{"compound": "monoclinic zirconia", "system": "vacancy–vacancy complex (VO–VO), in its lowest form at each charge", "method": "r2SCAN", "remark": "its two charges lie on unlike sites or axes; not checked against measurements", "charge-state transition level (0/+1) referenced to the VBM [eV]": 3.36, "dε(+1/0)/dP, referenced to the VBM [meV/GPa]": 9, "pressure coefficient of the depth of the (+1/0) charge transition level below the conduction band edge [meV/GPa]": -8}
{"compound": "adsorbed H adatom on a free-standing single puckered layer of GeSe", "method": "r2SCAN+rVV10", "remark": "one charge is never the lowest in HSE06 (negative U); such values missed their lab check", "charge-state transition level (0/+1) referenced to the VBM [eV]": 0.89, "charge-state transition level (0/+1) under the CBM [eV]": 0.71, "vacuum-aligned ε(+1/0) [eV]": -4.09, "charge-state transition level (-1/0) referenced to the VBM [eV]": 0.76, "charge-state transition level (-1/0) under the CBM [eV]": 0.85, "vacuum-aligned ε(0/-1) [eV]": -4.23}
{"compound": "o-hafnium oxide", "space_group": "Pca2_1", "system": "Mg-for-Hf substitution (MgHf)", "method": "HSE06", "remark": "a charge may not be stable; the host's gap may be too narrow", "charge-state transition level (0/+1) referenced to the VBM [eV]": 0.72, "charge-state transition level (0/+1) under the CBM [eV]": 5.35, "charge-state transition level (-2/0) referenced to the VBM [eV]": 1.39, "charge-state transition level (-2/0) under the CBM [eV]": 4.68}
{"compound": "2H-aluminum nitride", "system": "Ta-for-Al substitution (TaAl)", "method": "G0W0 from r2SCAN + r2SCAN relaxation energies", "remark": "spin-orbit coupling matters here, and is left out; less sure for a partly filled d or f shell; the host's gap may be too narrow; not converged with the cell's size; not checked against measurements", "charge-state transition level (+1/+2) referenced to the VBM [eV]": 3.68}
{"compound": "diamond cubic Si", "space_group": "Fd-3m", "system": "interstitial Ir, net spin 0 μB at charge +1 and 1 μB at charge 0", "method": "HISS", "remark": "the spin is unsure; this method missed its lab check", "charge-state transition level (0/+1) referenced to the VBM [eV]": 0.47, "charge-state transition level (0/+1) under the CBM [eV]": 0.95, "experimental value": "Si (Fd-3m): defect level below the conduction band 0.16 eV (for Ir, donor, interstitial, tentative assignment)"}
{"compound": "α-quartz SiO2", "space_group": "P3221", "system": "Br on O's site", "method": "G0W0 from r2SCAN + r2SCAN relaxation energies", "remark": "a charge may not be stable; the host's gap may be too narrow; the carriers probably lie mostly on the host's atoms; not converged with the cell's size; not checked against measurements", "charge-state transition level (0/+1) referenced to the VBM [eV]": 6.91, "charge-state transition level (-1/0) referenced to the VBM [eV]": 6.32}
{"compound": "wurtzite indium nitride", "system": "W interstitial (W_i)", "method": "r2SCAN with HSE06 band edges + a hydrogenic model with r2SCAN's band mass", "remark": "an unsure finite-size correction; a lower state may be missing; spin-orbit coupling matters here, and is left out; less sure for a partly filled d or f shell; this method missed its lab check", "charge-state transition level (0/+1) referenced to the VBM [eV]": 0.67, "charge-state transition level (0/+1) under the CBM [eV]": 0.01}
{"compound": "cadmoselite (cadmium selenide)", "system": "Zn interstitial (Zn_i)", "method": "r2SCAN+rVV10 with HSE06 band edges", "remark": "a lower state may be missing; spin-orbit coupling matters here, and is left out", "charge-state transition level (0/+1) referenced to the VBM [eV]": 1.54, "charge-state transition level (0/+1) under the CBM [eV]": 0.05}
{"compound": "N-doped amorphous In-Ga-O (one N_O, In:Ga = 1:1)", "system": "at an O site originally bonded to Ga at 1.98 Å, Ga at 2.04 Å, In at 2.16 Å, In at 2.54 Å", "method": "r2SCAN", "remark": "a learned potential made the glass; not checked against measurements, and a related check on crystals missed; one site in one model", "charge-state transition level (-1/+1) referenced to the VBM [eV]": 0.90}
{"compound": "a vacancy of Te beside a vacancy of Te in the same plane in free-standing monolayer GaTe", "method": "dielectric-dependent range-separated hybrid r2SCAN", "remark": "the same atoms are lower as another defect; such values missed their lab check", "charge-state transition level (+1/+2) referenced to the VBM [eV]": 0.31, "charge-state transition level (+1/+2) under the CBM [eV]": 2.52, "vacuum-aligned ε(+2/+1) [eV]": -5.78}
{"compound": "zinc-blende InAs", "space_group": "F-43m", "system": "interstitial F", "method": "DD-RSH-CAM", "remark": "a lower state may be missing; spin-orbit coupling matters here, and is left out; a charge may not be stable; this method missed its lab check", "charge-state transition level (-1/+1) referenced to the VBM [eV]": 0.05, "charge-state transition level (-1/+1) under the CBM [eV]": 0.49}
{"compound": "zinc-blende SiGe", "system": "F–vacancy complex (F_i–V_Ge), an ordered alloy, in its lowest form at each charge", "method": "HSE06", "remark": "the spin is unsure; not checked against measurements", "charge-state transition level (-2/-1) referenced to the VBM [eV]": 1.04, "dε(-1/-2)/dP, referenced to the VBM [meV/GPa]": -3, "pressure coefficient of the depth of the (-1/-2) charge transition level below the conduction band edge [meV/GPa]": -15}
{"compound": "rutile tin dioxide", "system": "Cl interstitial (Cl_i)", "method": "r2SCAN with HSE06 band edges", "remark": "a lower state may be missing; an unsure finite-size correction; the host's gap may be too narrow", "charge-state transition level (+1/+3) referenced to the VBM [eV]": 0.82, "charge-state transition level (+1/+3) under the CBM [eV]": 2.04}
{"compound": "Si2CN4", "space_group": "Aea2", "system": "Ge on C's site", "method": "G0W0 from r2SCAN + r2SCAN relaxation energies", "remark": "the host's gap may be too narrow; not converged with the cell's size; not checked against measurements", "charge-state transition level (-1/0) referenced to the VBM [eV]": 3.31, "charge-state transition level (-2/-1) referenced to the VBM [eV]": 4.64}
{"compound": "rhombohedral YOF", "space_group": "R-3m", "system": "interstitial W", "method": "HSE06", "remark": "a lower state may be missing; spin-orbit coupling matters here, and is left out; less sure for a partly filled d or f shell; the host's gap may be too narrow; this method missed its lab check", "charge-state transition level (+3/+4) referenced to the VBM [eV]": 2.39, "charge-state transition level (+3/+4) under the CBM [eV]": 4.24, "charge-state transition level (+2/+3) referenced to the VBM [eV]": 2.67, "charge-state transition level (+2/+3) under the CBM [eV]": 3.96, "charge-state transition level (+1/+2) referenced to the VBM [eV]": 4.58, "charge-state transition level (+1/+2) under the CBM [eV]": 2.05}
{"compound": "cubic diamond (carbon)", "system": "Mn interstitial (Mn_i)", "method": "HSE06", "remark": "a lower state may be missing; less sure for a partly filled d or f shell; a charge may not be stable; the host's gap may be too narrow; this method missed its lab check", "charge-state transition level (-2/-1) referenced to the VBM [eV]": 5.27, "charge-state transition level (-2/-1) under the CBM [eV]": 0.02}